formula & space group & case & functional & remark & mean electron effective mass [m_e] & lab value \\
\hline
rhombohedral ordered In$_{0.2}$Al$_{0.8}$N & R$\bar{3}$m & ε$_{biax}$ = -2.25% in the (0001) plane & LDA (VWN) & - & 0.54 & - \\
SiO2 & Fd-3m & - & WC & - & 0.60 & SiO2 (amorphous): electron mass = 0.5 m_e (film, tunnelling effective mass, thermally grown thin oxide, Fowler-Nordheim tunnelling) \\
rhombohedral LaLuSc$_{2}$O$_{6}$ & R3 & - & RPBE & - & 1.68 & - \\
tetragonal Cs$_{3}$ZnCl$_{5}$ & I4/mcm & under uniaxial strain of +1.5% in the [100] direction & GGA-PBEsol & - & 0.42 & - \\
trigonal Mo$_{2}$SSe$_{2}$Te & P3m1 & ε$_{biax}$ = -1.5% in the (0001) plane & GGA-PBEsol & - & 0.52 & - \\
monoclinic Zr$_{2}$SiN$_{4}$ & Pm & - & revTPSS & - & 0.94 & - \\
GeSi2 & P3m1 & -1% uniaxial strain along [0001] & LDA & - & 0.26 & - \\
rhombohedral ScIn$_{2}$GaO$_{6}$ & R3 & - & GGA-PBE & - & 0.29 & - \\
monoclinic MgZn$_{5}$O$_{6}$ & Cm & under uniaxial strain of -3% in the [100] direction & GGA-PBE & - & 0.19 & - \\
monoclinic TiSi$_{2}$O$_{6}$ & C2 & under uniaxial strain of +2% in the [010] direction & r²SCAN & doubtful & 5.52 & - \\
θ-Al$_{2}$O$_{3}$ & - & ε$_{biax}$ = +2% in the (001) plane & WC & - & 0.35 & - \\
GaTe & - & atomically thin sheet, uniaxial strain of +1.5% in the sheet plane, transverse to the shortest primitive vector & r²SCAN & - & 0.27 & - \\
monoclinic YSc$_{4}$GaN$_{6}$ & Cm & - & r2SCAN+rVV10 & - & 0.29 & - \\
monoclinic NaP$_{2}$SbSe$_{6}$ & C2 & - & PBE+D3(BJ) & doubtful & 0.72 & - \\
RbNa5S6 & Amm2 & +3% biaxial strain in the (010) plane & LDA & - & 0.37 & - \\
monoclinic ScGaAl$_{6}$N$_{8}$ & C2/m & +1.5% (100) biaxial strain, out-of-plane dimension fixed & GGA-PBEsol & - & 0.68 & - \\
rhombohedral BaAl$_{2}$SnO$_{6}$ & R32 & - & GGA-PBEsol & doubtful: the gap is so narrow that the bands may be inverted & 0.16 & - \\
tetragonal ScH$_{2}$F & P4/mmm & - & GGA-PBEsol & - & 0.94 & - \\
Ga4Cl7 & R-3m & - & r²SCAN & - & 0.76 & - \\
monoclinic ordered Mo$_{0.5}$W$_{0.5}$Te$_{2}$ & C2/m & -1.5% strain along [010], no Poisson relaxation & rVV10 & doubtful & 0.49 & - \\
Li5PS4Cl2 & Amm2 & -0.75% uniaxial strain along [010] & r²SCAN & - & 1.17 & - \\
tetragonal Zn$_{7}$S$_{5}$Se$_{2}$ & I$\bar{4}$m2 & - & PBEsol+D3 & - & 0.15 & - \\
monoclinic Pb$_{3}$Ti$_{2}$SnO$_{9}$ & Pm & - & LDA+U & doubtful & 0.45 & - \\
orthorhombic Pb$_{2}$HfTiO$_{6}$ & Pmm2 & ε$_{biax}$ = +2.4% in the (100) plane & GGA-PBE & doubtful & 1.36 & - \\
rhombohedral InP & R$\bar{3}$m & pressurized to 12 GPa & GLLB-SC & - & 0.24 & InP (F-43m) at ambient pressure: electron mass = 0.077 m_e (conductivity) \\
rhombohedral Li$_{6}$CSe & R$\bar{3}$m & - & GGA-PBEsol & - & 0.44 & - \\
trigonal AlBNAs & P3m1 & - & LDA & - & 0.27 & - \\
trigonal In$_{2}$Ga$_{2}$SSe$_{3}$ & P3m1 & ε$_{biax}$ = -3% in the (0001) plane & PBE+D3(BJ) & - & 0.13 & - \\
trigonal Al$_{3}$P$_{2}$As & P3m1 & +2.25% shear deformation between [11$\bar{2}$0] and [1$\bar{1}$00] & PBE+D3 & doubtful & 0.33 & - \\
cubic Mg$_{4}$SnSiO$_{8}$ & F$\bar{4}$3m & - & vdW-DF-C09 & - & 0.32 & - \\
trigonal In$_{6}$GaAlN$_{8}$ & P3m1 & under uniaxial strain of -3% in the [0001] direction & PBE+D4 & - & 0.07 & - \\
In2AlBZrO6 & R3m & - & GGA-PBE & doubtful & 0.83 & - \\